Within MACE-MPA-0 (machine-learned potential), Ir₆TaV [#187] is found to have an elastic constant C44 of 136.6 GPa, a Poisson's ratio ν_H in the Hill approximation of 0.292, a polycrystalline longitudinal sound velocity of 5.420 km s⁻¹, a S-wave velocity of the polycrystalline material of 2.937 km s⁻¹ and a θ_D from the mean sound velocity of 399.1 K. Within DFT-HSE06, Ruddlesden–Popper Sr3V2O7 [I4/mmm] is found to have a total magnetic moment per atom of 0.17 μ_B/atom. aluminum monotelluride [#225] was studied in N12-SX, where its theoretical bandgap equals 0.00 eV. GaAl2Te3 [C2/m] was studied in r2SCAN-L (remark: doubtful: it includes the strain energy of another functional's geometry), where its formation energy equals -0.47 eV atom⁻¹. Within DFT (LDA), Al₂Cu₃Ni [#47] is found to have a volume of 11.5 Å³/atom. Br₃ClV [#31] (under 2 GPa pressure) was studied in rev-vdW-DF2, where its volume equals 27.6 Å³/atom. Al₃AsBP₃ [#156] was studied in PBEsol+D3(BJ), where its elastic constant C13 equals 52.34 GPa, its elastic constant C33 equals 231.2 GPa, its elastic constant C44 equals 35.17 GPa, its Poisson's ratio ν_H in the Hill approximation equals 0.292, its H_V (empirical estimate) equals 6.936 GPa and its polycrystalline longitudinal sound velocity equals 7.304 km s⁻¹. Within DFT (LDA), Br₆GeK₂ [#87] (remark: doubtful) is found to have a directionally averaged hole effective mass (harmonic mean) of 1.195 mₑ. Mn₄Ni₄PdPt [#83] was studied in PBEsol+SOC, where its DOS near E_F (about ±0.2 eV) equals 0.624 states/eV per atom, its maximum spin magnetic moment on a single atom equals 3.388 Bohr magnetons and its max. abs. orbital moment on a single atom equals 0.035 Bohr magnetons. Within DFT-PBEsol, As₅GaSb₄ [#82] is found to have a volume of 26.7 Å³/atom. Al₃Ga₂PdZn₃ [#189] was studied in DFT-r2SCAN (remark: doubtful: the cell is unstable against strain in DFT), where its elastic constant C11 equals 141.3 GPa, its elastic constant C12 equals 88.99 GPa, its elastic constant C13 equals 72.99 GPa, its elastic constant C33 equals 79.43 GPa and its elastic constant C44 equals -29.88 GPa. Within DFT-PBEsol, MgHg4S4Se [Imm2] is found to have a lowest optical-branch frequency at the BZ center (negative for an imaginary mode) of 17.29 cm^-1. Within DFT-HSE06, CGaMo₂ MAX phase [#194] (remark: doubtful: it includes the strain energy of another functional's geometry) is found to have a formation energy of -0.14 eV atom⁻¹. Within MACE-MPA-0 (machine-learned potential), Al₅As₅B₂P₂ [#160] is found to have a Hill shear modulus of 34.86 GPa, an isotropic Young's modulus in the Voigt–Reuss–Hill (VRH) scheme of 91.94 GPa, an elastic constant C11 of 129.7 GPa, an elastic constant C12 of 63.01 GPa, an elastic constant C13 of 52.45 GPa and an elastic constant C33 of 168.1 GPa. FeSiZr [#129] was studied in DFT-HSE06, where its DOS near E_F (about ±0.2 eV) equals 0.296 states/eV per atom, its Hill shear modulus equals 98.67 GPa, its isotropic Young's modulus in the Voigt–Reuss–Hill (VRH) scheme equals 243.0 GPa, its elastic constant C11 equals 303.5 GPa, its elastic constant C12 equals 101.7 GPa and its elastic constant C13 equals 78.67 GPa. Ag₂CoGeSe₄ [#31] (spin spiral with a rotation angle of 90°) was studied in DFT-HSE06, where its total magnetic moment per atom equals 0.00 μ_B/atom. Within r2SCAN+D3(BJ), C₄H₈N₁₀O₈ [#2] (under biaxial strain of +0.8% in the (010) plane) (remark: doubtful) is found to have a directionally averaged hole effective mass (harmonic mean) of 7.702 mₑ. Within DFT-PBEsol, Ba₄O₁₀Zr₃ [#139] (under 8 GPa pressure) is found to have a volume of 14.7 Å³/atom. Within DFT-HSE06, EuFCl [P4/nmm] is found to have a maximum spin magnetic moment on a single atom of 6.725 Bohr magnetons. Within r2SCAN+D3(BJ), CH7F5N6O2S [P-1] (remark: doubtful) is found to have an effective mass of electrons of 6.74 mₑ. C₆H₈B₂O₄ [#2] (under biaxial strain of -1.2% in the (010) plane) was studied in evGW@r2SCAN, where its theoretical bandgap equals 6.47 eV. Within HSEsol, Mg3In2O6 [R3m] is found to have a volume of 12.5 Å³/atom. TaW4Cr4 [I4/mmm] (-1% biaxial strain in the (001) plane) was studied in MACE-MPA-0 (machine-learned potential), where its volume equals 14.3 Å³/atom. Within DFT-PBEsol, CoIrRuTi [#216] is found to have a volume of 13.6 Å³/atom. CsCuF₆Ge [#149] was studied in DFT-r2SCAN, where its volume equals 18.4 Å³/atom. C₄Cl₃CoGeO₄ [#146] was studied in r2SCAN+D3(BJ), where its formation energy equals -0.86 eV atom⁻¹. Within DFT-r2SCAN, CaI₆KNaSr [#146] is found to have a directionally averaged hole effective mass (harmonic mean) of 0.938 mₑ. Within DFT-HSE06, Ba₃O₆Se [#148] is found to have a theoretical bandgap of 4.79 eV. Within SevenNet-l3i5 (machine-learned potential), Co₂HfSi₆TiZr₂ [#8] (remark: doubtful: it relaxed to a cell whose proportions differ from the given one's by over 8%) is found to have a lowest optical-branch frequency at the BZ center (negative for an imaginary mode) of -67.19 cm^-1. BeNi₂Si [#123] was studied in r2SCAN+SOC, where its DOS near E_F (about ±0.2 eV) equals 0.416 states/eV per atom. carbon tetrabromide phase II (under 8 GPa pressure) was studied in HSE06+D3(BJ), where its theoretical bandgap equals 3.39 eV. cubic double perovskite strontium aluminum niobate was studied in DFT-HSE06, where its volume equals 11.7 Å³/atom.